Computed values

MnNbO$_4$ [I$\bar{4}$m2] was studied in r²SCAN+U, where its avg. Bader vol. (Mn) equals 8.3 Å^3, its avg. Bader vol. (Nb) equals 9.0 Å^3 and its avg. Bader vol. (O) equals 14.2 Å^3.
VCrC [Fdd2] was studied in r²SCAN, where its avg. Bader vol. (V) equals 10.1 Å^3, its avg. Bader vol. (Cr) equals 10.6 Å^3 and its avg. Bader vol. (C) equals 10.5 Å^3.
SmNiGe3 [Cmmm] was studied in r²SCAN, where its avg. Bader vol. (Sm) equals 18.4 Å^3, its avg. Bader vol. (Ni) equals 14.0 Å^3 and its avg. Bader vol. (Ge) equals 19.7 Å^3.
Li$_3$Eu$_2$NbN$_4$ [C2/c] was studied in r²SCAN, where its avg. Bader vol. (Li) equals 3.2 Å^3, its avg. Bader vol. (Eu) equals 19.7 Å^3, its avg. Bader vol. (Nb) equals 12.0 Å^3 and its avg. Bader vol. (N) equals 19.2 Å^3.